DFT (r2SCAN) run on tetragonal P2Re2Sr (I4/mmm), no spin finished: formation energy from the elements = -0.57 eV per atom
DFT (r2SCAN) run on orthorhombic CsNiTe (Pnma) finished: formation energy from the elements = -0.62 eV per atom
DFT (r2SCAN) run on tetragonal MnSi3Th (I4mm) finished: formation energy from the elements = -0.45 eV per atom
DFT (r2SCAN) run on tetragonal BaCaKNbO5 (P4/nmm) finished: formation energy from the elements = -2.79 eV per atom